First-principles data

- MgO in Fm-3m, neutral H interstitial, 32-atom cell: DFT-PBE total magnetic moment per cell 1 μB, largest local spin magnetic moment μ$_{spin}$ 0.271 μB
- Lu$_3$InN$_4$ in C2/m, neutral N$_{\mathrm{i}}$ center, 32-atom cell: DFT-PBEsol total magnetic moment per cell 1 μB, largest local spin magnetic moment μ$_{spin}$ 0.151 μB
- In2GaSbAs2 in P3m1, Ge substituting for Ga (next to 3 As and 1 Sb), 1 in 6: DFT-r2SCAN (remark: doubtful) total magnetic moment per cell 0.111 μB, largest local spin magnetic moment μ$_{spin}$ 0.014 μB
- InGaAlP3 in P3m1, neutral Al interstitial, 24-atom cell: DFT (LDA) (remark: doubtful) total magnetic moment per cell 0.001 μB, largest local spin magnetic moment μ$_{spin}$ 0.000 μB
- α-quartz silica in P3$_1$21, N$_{\mathrm{O}}$ center, 5.56% N: DFT-PBEsol total magnetic moment per cell 1 μB, largest local spin magnetic moment μ$_{spin}$ 0.510 μB
- InGa$_3$As$_4$ in Amm2, neutral v$_{\mathrm{As}}$ center (next to 2 Ga and 2 In), 32-atom cell: DFT-r2SCAN total magnetic moment per cell 0.984 μB, largest local spin magnetic moment μ$_{spin}$ 0.083 μB
- dipotassium tungstate in C2/m, neutral v$_{\mathrm{W}}$ center, 28-atom cell: DFT-PBEsol total magnetic moment per cell 6 μB, largest local spin magnetic moment μ$_{spin}$ 1.373 μB
- MgCd$_2$Te$_3$ in P3m1, As$_{\mathrm{Te}}$ center (next to 4 Cd), 1 in 12: DFT-HSE06 (remark: doubtful: a missing or small moment may come from starting with too little spin, or none) total magnetic moment per cell 0.000 μB, largest local spin magnetic moment μ$_{spin}$ 0.000 μB
- Ba$_3$W$_2$O$_9$ in R-3c, K$_{\mathrm{Ba}}$ center, 1 in 6: DFT (LDA) total magnetic moment per cell 0.929 μB, largest local spin magnetic moment μ$_{spin}$ 0.141 μB
- NaLiO in P6$_3$/mmc, neutral v$_{\mathrm{Li}}$ center, 24-atom cell: PBE+D3(BJ) (remark: doubtful: the moment doesn't fit the electron count, so bands are partly filled on this k-mesh) total magnetic moment per cell 0.751 μB, largest local spin magnetic moment μ$_{spin}$ 0.163 μB
- marcasite-type iron diselenide in Pnnm, Ir$_{\mathrm{Fe}}$ center, 1 in 8: DFT-PBE (remark: doubtful) total magnetic moment per cell 0.990 μB, largest local spin magnetic moment μ$_{spin}$ 0.208 μB
- MgMnS2 in Pm, neutral Cu interstitial, 32-atom cell: DFT (LDA) (remark: doubtful) total magnetic moment per cell 0.076 μB, largest local spin magnetic moment μ$_{spin}$ 4.234 μB
- Zr$_2$GeSiO$_8$ in I-4, neutral v$_{\mathrm{Zr}}$ center (site 1 of 2), 24-atom cell: WC total magnetic moment per cell 4 μB, largest local spin magnetic moment μ$_{spin}$ 0.599 μB
- Ge$_3$Si$_3$N$_8$ in P-6, neutral N$_{\mathrm{Ge}}$ center, 28-atom cell: DFT-r2SCAN total magnetic moment per cell 1 μB, largest local spin magnetic moment μ$_{spin}$ 0.424 μB
- Ge$_5$SiN$_8$ in I-4, Sb$_{\mathrm{Ge}}$ center (site 1 of 2), 1 in 10: DFT-PBEsol (remark: doubtful) total magnetic moment per cell 0.411 μB, largest local spin magnetic moment μ$_{spin}$ 0.078 μB
- MgZn$_4$O$_5$ in R3m, neutral v$_{\mathrm{Zn}}$ center (site 2 of 4), 30-atom cell: DFT-PBEsol (remark: doubtful: the moment doesn't fit the electron count, so bands are partly filled on this k-mesh) total magnetic moment per cell 1.752 μB, largest local spin magnetic moment μ$_{spin}$ 0.297 μB
- Y$_2$TaNbO$_8$ in C2, Hf$_{\mathrm{Y}}$ center (site 2 of 2), 1 in 4: DFT-PBE total magnetic moment per cell 1 μB, largest local spin magnetic moment μ$_{spin}$ 0.322 μB
- CdSiN$_2$ in R3m, Cu$_{\mathrm{Cd}}$ center, 1 in 7: PW91 total magnetic moment per cell 1.074 μB, largest local spin magnetic moment μ$_{spin}$ 0.329 μB
- inverse spinel magnesium orthotitanate in Imma, neutral Mg$_{\mathrm{Ti}}$ center, 28-atom cell: DFT-PBE total magnetic moment per cell 1.999 μB, largest local spin magnetic moment μ$_{spin}$ 0.274 μB
- SnPtS$_4$ in C2/m, As$_{\mathrm{S}}$ center (next to 2 Pt and 1 Sn), 1 in 24: DFT-PBEsol (remark: doubtful: the moment doesn't fit the electron count, so bands are partly filled on this k-mesh) total magnetic moment per cell 0.847 μB, largest local spin magnetic moment μ$_{spin}$ 0.328 μB
- CeAgZnAs$_2$ in P3m1, neutral Ag$_{\mathrm{As}}$ center (4-fold site), 30-atom cell: DFT-PBE (remark: doubtful: the moment doesn't fit the electron count, so bands are partly filled on this k-mesh) total magnetic moment per cell 6.143 μB, largest local spin magnetic moment μ$_{spin}$ 0.903 μB
- YScAl2N4 in P2/m, neutral Y vacancy, 32-atom cell: DFT-PBEsol (remark: doubtful: the moment doesn't fit the electron count, so bands are partly filled on this k-mesh) total magnetic moment per cell 2.32 μB, largest local spin magnetic moment μ$_{spin}$ 0.231 μB
- In$_4$N$_3$P in P-43m, neutral P$_{\mathrm{i}}$ center, 32-atom cell: DFT-r2SCAN (remark: doubtful) total magnetic moment per cell 0.417 μB, largest local spin magnetic moment μ$_{spin}$ 0.026 μB
- Ga4Al3Sb7 in R3m, neutral Sb-on-Ga antisite (site 4 of 4), 42-atom cell: DFT-r2SCAN (remark: doubtful) total magnetic moment per cell 0.222 μB, largest local spin magnetic moment μ$_{spin}$ 0.023 μB
- Sc$_3$AlN$_4$ in R-3m, Cd$_{\mathrm{Al}}$ center, 1 in 4: DFT-PBE (remark: doubtful) total magnetic moment per cell 0.326 μB, largest local spin magnetic moment μ$_{spin}$ 0.033 μB
- CdZn$_7$S$_8$ in P3m1, P$_{\mathrm{S}}$ center (site 3 of 8), 12.5% P: MS2 (remark: doubtful) total magnetic moment per cell 0.363 μB, largest local spin magnetic moment μ$_{spin}$ 0.145 μB
- In$_2$AlGaO$_6$ in R3, neutral v$_{\mathrm{Ga}}$ center, 40-atom cell: DFT-PBE total magnetic moment per cell 2.999 μB, largest local spin magnetic moment μ$_{spin}$ 0.284 μB
- Li2PdO2 in Immm, F substituting for O, 1 in 18: DFT-r2SCAN total magnetic moment per cell 1 μB, largest local spin magnetic moment μ$_{spin}$ 0.284 μB
- AlSc$_4$N$_5$ in R-3m, neutral v$_{\mathrm{Al}}$ center, 40-atom cell: r2SCAN+rVV10 (remark: doubtful: the moment doesn't fit the electron count, so bands are partly filled on this k-mesh) total magnetic moment per cell 2.596 μB, largest local spin magnetic moment μ$_{spin}$ 0.320 μB
- wurtzite AlN in P63mc, C substituting for N, 1 in 18: DFT-PBEsol total magnetic moment per cell 1 μB, largest local spin magnetic moment μ$_{spin}$ 0.328 μB
- sodium nitrite in Imm2, P$_{\mathrm{O}}$ center, 1 in 16: DFT-r2SCAN total magnetic moment per cell 1 μB, largest local spin magnetic moment μ$_{spin}$ 0.233 μB
- In$_5$GaP$_5$Sb in P3m1, Se$_{\mathrm{P}}$ center (site 3 of 5), 20% Se: optB88-vdW (remark: doubtful) total magnetic moment per cell 0.100 μB, largest local spin magnetic moment μ$_{spin}$ 0.044 μB